{"formula": "single Bi adatom on bare C54-TiSi2(001)", "case": "with any surface reaction taken into account", "xc": "r²SCAN+rVV10", "remark": "this method missed its lab check; it reacts with the surface, and a lower structure may well be missing; the thin slab distorts; the surface is metastable, as it has a lower form", "atomic binding energy to the surface, referenced to the atom in vacuum (positive if bound) [eV]": 3.66}
{"formula": "single Ag adatom on α-cristobalite SiO2(101) with 2.4 OSiMe3 and 2.4 OH per nm²", "case": "without surface reaction", "xc": "HSE06+D3(BJ)//r²SCAN+rVV10", "remark": "the same calculation in r2SCAN+rVV10 missed its lab check; an atom lies within the surface", "atomic binding energy to the surface, referenced to the atom in vacuum (positive if bound) [eV]": 0.48}
{"formula": "Al monomer on bare TaC(100)", "case": "without surface reaction", "xc": "r²SCAN+rVV10", "remark": "this method missed its lab check", "atomic binding energy to the surface, referenced to the atom in vacuum (positive if bound) [eV]": 3.35}
{"formula": "Al monomer on bare RuO2(110)", "case": "without surface reaction", "xc": "DFT (PBEsol)", "remark": "the same calculation in r2SCAN+rVV10 missed its lab check; the slab's magnetism may be an artefact", "atomic binding energy to the surface, referenced to the atom in vacuum (positive if bound) [eV]": 4.56}
{"formula": "a single Bi adatom on bare GaAs(110)", "case": "unreacted with the surface", "xc": "rev-vdW-DF2", "remark": "the same calculation in r2SCAN+rVV10 missed its lab check", "atomic binding energy to the surface, referenced to the atom in vacuum (positive if bound) [eV]": 2.05}
{"formula": "a single Fe adatom on bare GaN(10-10)", "case": "unreacted with the surface", "xc": "DFT (PBEsol)", "remark": "the same calculation in r2SCAN+rVV10 missed its lab check; the intact adatom is only metastable", "atomic binding energy to the surface, referenced to the atom in vacuum (positive if bound) [eV]": 2.85}
{"formula": "a single Pd adatom on bare wurtzite ZnO(10-10)", "case": "unreacted with the surface", "xc": "rev-vdW-DF2", "remark": "the same calculation in r2SCAN+rVV10 missed its lab check", "atomic binding energy to the surface, referenced to the atom in vacuum (positive if bound) [eV]": 1.96}
{"formula": "single Mg adatom on the Mo(110) surface", "case": "without surface reaction", "xc": "DFT (PBEsol)", "remark": "the same calculation in r2SCAN+rVV10 missed its lab check", "atomic binding energy to the surface, referenced to the atom in vacuum (positive if bound) [eV]": 2.21}
{"formula": "single Ru adatom on fluorinated α-Al2O3(0001), with 15.3 bridging F per nm²", "case": "without surface reaction", "xc": "HSE06+D3(BJ)//r²SCAN+rVV10", "remark": "the same calculation in r2SCAN+rVV10 missed its lab check", "atomic binding energy to the surface, referenced to the atom in vacuum (positive if bound) [eV]": 0.31}
{"formula": "atomic Re on a single PtSe2 sheet (1T polytype, isolated adatom)", "case": "without surface reaction", "xc": "rev-vdW-DF2", "remark": "the same calculation in r2SCAN+rVV10 missed its lab check; rests on an intact structure that is metastable against reacting with the surface", "atomic binding energy to the surface, referenced to the atom in vacuum (positive if bound) [eV]": 2.50}
{"formula": "isolated Mg adatom on H-terminated Si(100)-(2×1) (one H per dimer atom)", "case": "without surface reaction", "xc": "HSE06+D3(BJ)//r²SCAN+rVV10", "remark": "the same calculation in r2SCAN+rVV10 missed its lab check; the intact adatom is only metastable", "atomic binding energy to the surface, referenced to the atom in vacuum (positive if bound) [eV]": 0.46}
{"formula": "Zn monomer on bare TiN(100)", "case": "without surface reaction", "xc": "r²SCAN+rVV10", "remark": "this method missed its lab check", "atomic binding energy to the surface, referenced to the atom in vacuum (positive if bound) [eV]": 0.41}
{"formula": "isolated Zn adatom on H-terminated 4H-SiC(0001) (one H per topmost Si)", "case": "without surface reaction", "xc": "r²SCAN+rVV10", "remark": "this method missed its lab check", "atomic binding energy to the surface, referenced to the atom in vacuum (positive if bound) [eV]": 0.09}
{"formula": "single Nb_ad on W(110) + 0.5 ML O (2×1 adlayer in 3-fold hollows)", "case": "with any surface reaction taken into account", "xc": "DFT (PBEsol)", "remark": "the same calculation in r2SCAN+rVV10 missed its lab check; it reacts with the surface, and a lower structure may well be missing; the program warned about an electronic state", "atomic binding energy to the surface, referenced to the atom in vacuum (positive if bound) [eV]": 6.48}
{"formula": "single Zn adatom on a free monolayer of MoS2, with one top S in 16 missing", "case": "without surface reaction", "xc": "HSE06+D3(BJ)//r²SCAN+rVV10", "remark": "the same calculation in r2SCAN+rVV10 missed its lab check", "atomic binding energy to the surface, referenced to the atom in vacuum (positive if bound) [eV]": 1.51}
{"formula": "single Mn adatom on hydroxylated monoclinic HfO2(-111), with 2.3 terminal OH and 2.3 bridging OH per nm²", "case": "without surface reaction", "xc": "DFT (PBEsol)", "remark": "the same calculation in r2SCAN+rVV10 missed its lab check", "atomic binding energy to the surface, referenced to the atom in vacuum (positive if bound) [eV]": 1.36}